DFT results

1. elementary step Ti(C₂H₅)Br₃* + * → Ti(C₂H₄)Br₃* + H* on Al₃Ti(110) with Al termination: harmonic transition-state theory on r²SCAN+rVV10//rev-vdW-DF2 (remark: the same calculation in rev-vdW-DF2 missed its lab check on barriers) log₁₀ of the forward rate constant kf (s⁻¹) at 200 °C -1.7, log₁₀ of the forward rate constant kf (s⁻¹) at 300 °C 0.8, log₁₀ of the forward rate constant kf (s⁻¹) at 400 °C 2.5, base-10 logarithm of the per-site reverse rate constant in s⁻¹ at 300 °C and unit coverages 3.3
2. surface reaction CoO(Me-amd)(ads) → Co(Me-amd)(ads) + O(ads) on Co(0001), Me-amd: N,N'-dimethylacetamidinate: harmonic transition-state theory on optB88-vdW//rev-vdW-DF2 (remark: the same calculation in rev-vdW-DF2 missed its lab check on barriers) log₁₀ of the forward rate constant kf (s⁻¹) at 200 °C 2.0, log₁₀ of the forward rate constant kf (s⁻¹) at 300 °C 3.8, log₁₀ of the forward rate constant kf (s⁻¹) at 400 °C 5.1, base-10 logarithm of the per-site reverse rate constant in s⁻¹ at 300 °C and unit coverages 5.5
3. conversion of the ring species cyclo[C(CHCH)CCHCHCH]* to cyclo[C(CHC)CCHCHCH]* with release of H* onto Rh(211): harmonic transition-state theory on RPBE//rev-vdW-DF2 log₁₀ of the forward rate constant kf (s⁻¹) at 200 °C 8.5, log₁₀ of the forward rate constant kf (s⁻¹) at 300 °C 9.3, log₁₀ of the forward rate constant kf (s⁻¹) at 400 °C 9.9, base-10 logarithm of the per-site reverse rate constant in s⁻¹ at 300 °C and unit coverages 7.1
4. bond-breaking step CH₃OH* → CH₂OH* + H* on fluorine-precovered molybdenum (110), 10.7 F nm⁻², in-plane cell area 1.12 nm²: harmonic transition-state theory on optB88-vdW//rev-vdW-DF2 (remark: the same calculation in rev-vdW-DF2 missed its lab check on clean surfaces' barriers; the layer rearranges into a lower form than its reference; the layer has a lower arrangement that the search missed; the barrier may be too high, as the path starts above the reactants' lowest state; counts from the reactant's rearranged layer; the top may be too high, as its layer is in a higher form than the reactant's) log₁₀ of the forward rate constant kf (s⁻¹) at 200 °C 0.8, log₁₀ of the forward rate constant kf (s⁻¹) at 300 °C 2.9, log₁₀ of the forward rate constant kf (s⁻¹) at 400 °C 4.4
5. dissociation of adsorbed CH₂N into adsorbed HCN and H on Ru(0001): harmonic transition-state theory on rev-vdW-DF2 (remark: this method missed its lab check on barriers) log₁₀ of the forward rate constant kf (s⁻¹) at 200 °C 4.3, log₁₀ of the forward rate constant kf (s⁻¹) at 300 °C 5.9, log₁₀ of the forward rate constant kf (s⁻¹) at 400 °C 7.1, base-10 logarithm of the per-site reverse rate constant in s⁻¹ at 300 °C and unit coverages 5.4
6. reaction Al(CH3CH(CH2)CH3)2(hfac)* → Al(CH3CH(CH2)CH3)2* + hfac* on Al-terminated θ-CuAl2(001), hfac: hexafluoroacetylacetonate: harmonic transition-state theory on r²SCAN+rVV10//rev-vdW-DF2 (remark: the same calculation in rev-vdW-DF2 missed its lab check on barriers; DFT didn't follow the whole path) log₁₀ of the forward rate constant kf (s⁻¹) at 200 °C 4.4, log₁₀ of the forward rate constant kf (s⁻¹) at 300 °C 6.1, log₁₀ of the forward rate constant kf (s⁻¹) at 400 °C 7.3, base-10 logarithm of the reactive sticking coefficient at 300 °C 0.0
7. reaction Ir(EtCp)(chd)* → Ir(EtCp)* + chd* on Ir(211) precovered with 1.6 (EtCp) per nm², 1.82 nm² cell, chd: 1,3-cyclohexadiene: harmonic transition-state theory on optB88-vdW//rev-vdW-DF2 (remark: the same calculation in rev-vdW-DF2 missed its lab check on clean surfaces' barriers; may be too fast, as any rise to the separated fragments isn't counted) log₁₀ of the forward rate constant kf (s⁻¹) at 200 °C 6.5, log₁₀ of the forward rate constant kf (s⁻¹) at 300 °C 7.7, log₁₀ of the forward rate constant kf (s⁻¹) at 400 °C 8.5, decadic logarithm of the reactive sticking coefficient at 300 °C in the absence of blocking by the layer 0.0
8. splitting of adsorbed CO into adsorbed carbon and adsorbed O on Al-terminated Al₃Ta(110): harmonic transition-state theory on RPBE//rev-vdW-DF2 log₁₀ of the forward rate constant kf (s⁻¹) at 200 °C 0.7, log₁₀ of the forward rate constant kf (s⁻¹) at 300 °C 2.7, log₁₀ of the forward rate constant kf (s⁻¹) at 400 °C 4.0, base-10 logarithm of the per-site reverse rate constant in s⁻¹ at 300 °C and unit coverages 0.2, base-10 logarithm of the reactive sticking coefficient at 300 °C -9.2
9. dissociation of MoF₆* into MoF₅* and F* on the Si-terminated (112) surface of tetragonal MoSi₂ precovered with 9.7 F atoms/nm², in-plane cell area 1.24 nm²: harmonic transition-state theory on rev-vdW-DF2 (remark: this method missed its lab check on clean surfaces' barriers; the surface itself rearranges; the layer rearranges into a higher form than its reference, and a lower one may exist; an adsorbed state may be short-lived; the barrier may be too high, as the path starts above the reactants' lowest state; may include a further rebuilding of the surface) log₁₀ of the forward rate constant kf (s⁻¹) at 200 °C 9.1, log₁₀ of the forward rate constant kf (s⁻¹) at 300 °C 9.7, log₁₀ of the forward rate constant kf (s⁻¹) at 400 °C 10.2
10. Al(CH₃)₂Cl₂* → Al(CH₃)₂Cl* + Cl* on Al/Rh-terminated RhAl(110): harmonic transition-state theory on r²SCAN+rVV10//rev-vdW-DF2 (remark: the same calculation in rev-vdW-DF2 missed its lab check on barriers; no saddle was found on the path) log₁₀ of the forward rate constant kf (s⁻¹) at 200 °C 11.6, log₁₀ of the forward rate constant kf (s⁻¹) at 300 °C 11.7, log₁₀ of the forward rate constant kf (s⁻¹) at 400 °C 11.8, base-10 logarithm of the per-site reverse rate constant in s⁻¹ at 300 °C and unit coverages 8.1
11. reaction W((CH3)3CN)2(N(CH3)2)* → W((CH3)3CN)2* + N(CH3)2* on W(110): harmonic transition-state theory on r²SCAN+rVV10//rev-vdW-DF2 (remark: the same calculation in rev-vdW-DF2 missed its lab check on barriers) log₁₀ of the forward rate constant kf (s⁻¹) at 200 °C 2.3, log₁₀ of the forward rate constant kf (s⁻¹) at 300 °C 4.1, log₁₀ of the forward rate constant kf (s⁻¹) at 400 °C 5.3, base-10 logarithm of the per-site reverse rate constant in s⁻¹ at 300 °C and unit coverages -0.4
12. elementary step PH₃* + * → PH₂* + H* on NiSi₂(111) with Si termination: harmonic transition-state theory on optB88-vdW//rev-vdW-DF2 (remark: the same calculation in rev-vdW-DF2 missed its lab check on barriers) log₁₀ of the forward rate constant kf (s⁻¹) at 200 °C 9.6, log₁₀ of the forward rate constant kf (s⁻¹) at 300 °C 10.1, log₁₀ of the forward rate constant kf (s⁻¹) at 400 °C 10.4, base-10 logarithm of the per-site reverse rate constant in s⁻¹ at 300 °C and unit coverages 3.7, base-10 logarithm of the reactive sticking coefficient at 300 °C -2.5
13. splitting of chemisorbed SiHF₃ into adsorbed SiHF₂ and a fluorine adatom on Si-terminated WSi₂(112) with the tetragonal structure: harmonic transition-state theory on r²SCAN+rVV10//rev-vdW-DF2 (remark: the same calculation in rev-vdW-DF2 missed its lab check on barriers) log₁₀ of the forward rate constant kf (s⁻¹) at 200 °C 3.4, log₁₀ of the forward rate constant kf (s⁻¹) at 300 °C 4.8, log₁₀ of the forward rate constant kf (s⁻¹) at 400 °C 5.8, base-10 logarithm of the per-site reverse rate constant in s⁻¹ at 300 °C and unit coverages -3.4, base-10 logarithm of the reactive sticking coefficient at 300 °C -8.3
14. the reaction CHNH2* → CNH2* + H* on Si-terminated CoSi2(111): harmonic transition-state theory on optB88-vdW//rev-vdW-DF2 (remark: the same calculation in rev-vdW-DF2 missed its lab check on barriers) log₁₀ of the forward rate constant kf (s⁻¹) at 200 °C 4.6, log₁₀ of the forward rate constant kf (s⁻¹) at 300 °C 6.2, log₁₀ of the forward rate constant kf (s⁻¹) at 400 °C 7.4, base-10 logarithm of the per-site reverse rate constant in s⁻¹ at 300 °C and unit coverages 5.4
15. CH₂CH* → C₂H₂* + H* on Hf/N-terminated HfN(100): harmonic transition-state theory on RPBE//rev-vdW-DF2 (remark: the program warned about an electronic state) log₁₀ of the forward rate constant kf (s⁻¹) at 200 °C 2.9, log₁₀ of the forward rate constant kf (s⁻¹) at 300 °C 4.6, log₁₀ of the forward rate constant kf (s⁻¹) at 400 °C 5.8, base-10 logarithm of the per-site reverse rate constant in s⁻¹ at 300 °C and unit coverages 4.3
16. CHCHCHCHCHCHCC(ads) → CHCHCHCC(ads) + CHCHCH(ads) on Cu(111): harmonic transition-state theory on RPBE//rev-vdW-DF2 log₁₀ of the forward rate constant kf (s⁻¹) at 200 °C -0.1, log₁₀ of the forward rate constant kf (s⁻¹) at 300 °C 2.2, log₁₀ of the forward rate constant kf (s⁻¹) at 400 °C 3.8, base-10 logarithm of the per-site reverse rate constant in s⁻¹ at 300 °C and unit coverages 9.2
17. decomposition of adsorbed Al(acac)(CH₃CH(CH₂)CH₃)2 to adsorbed Al(acac)(CH₃CH(CH₂)CH₃) and adsorbed CH₃CH(CH₂)CH₃ on the Al/Ir-terminated (110) surface of IrAl, acac: acetylacetonate: harmonic transition-state theory on r²SCAN+rVV10//rev-vdW-DF2 (remark: the same calculation in rev-vdW-DF2 missed its lab check on barriers; DFT didn't follow the whole path) log₁₀ of the forward rate constant kf (s⁻¹) at 200 °C 8.7, log₁₀ of the forward rate constant kf (s⁻¹) at 300 °C 9.2, log₁₀ of the forward rate constant kf (s⁻¹) at 400 °C 9.6, base-10 logarithm of the per-site reverse rate constant in s⁻¹ at 300 °C and unit coverages -0.8, base-10 logarithm of the reactive sticking coefficient at 300 °C 0.0
18. Si₃H₈* dissociation into SiH₃SiH₂* and SiH₃* on the Ni/Si-terminated NiSi(111) surface: harmonic transition-state theory on RPBE//rev-vdW-DF2 (remark: the reactant is unbound in this method, so this means little) log₁₀ of the forward rate constant kf (s⁻¹) at 200 °C 2.5, log₁₀ of the forward rate constant kf (s⁻¹) at 300 °C 3.9, log₁₀ of the forward rate constant kf (s⁻¹) at 400 °C 4.9
19. MoNI₂* → MoNI* + I* on the Mo/N-terminated β-Mo₂N(001) surface: harmonic transition-state theory on r²SCAN+rVV10//rev-vdW-DF2 (remark: the same calculation in rev-vdW-DF2 missed its lab check on barriers; the saddle has no imaginary mode on a rigid slab) log₁₀ of the forward rate constant kf (s⁻¹) at 200 °C 12.1, log₁₀ of the forward rate constant kf (s⁻¹) at 300 °C 12.1, log₁₀ of the forward rate constant kf (s⁻¹) at 400 °C 12.1, base-10 logarithm of the per-site reverse rate constant in s⁻¹ at 300 °C and unit coverages 7.5
20. the reaction SiClOH* → OH* + SiCl* on Si-terminated Mo3Si(110): harmonic transition-state theory on rev-vdW-DF2 (remark: this method missed its lab check on barriers) log₁₀ of the forward rate constant kf (s⁻¹) at 200 °C 8.6, log₁₀ of the forward rate constant kf (s⁻¹) at 300 °C 9.4, log₁₀ of the forward rate constant kf (s⁻¹) at 400 °C 9.9, base-10 logarithm of the per-site reverse rate constant in s⁻¹ at 300 °C and unit coverages 10.1
21. TiSi₂(131) surface step SiHF(ad) → SiF(ad) + H(ad) (Strukturbericht C54, Si/Ti-terminated, cell edges a < b < c): harmonic transition-state theory on rev-vdW-DF2 (remark: this method missed its lab check on barriers) log₁₀ of the forward rate constant kf (s⁻¹) at 200 °C 9.7, log₁₀ of the forward rate constant kf (s⁻¹) at 300 °C 10.3, log₁₀ of the forward rate constant kf (s⁻¹) at 400 °C 10.8, base-10 logarithm of the per-site reverse rate constant in s⁻¹ at 300 °C and unit coverages 11.3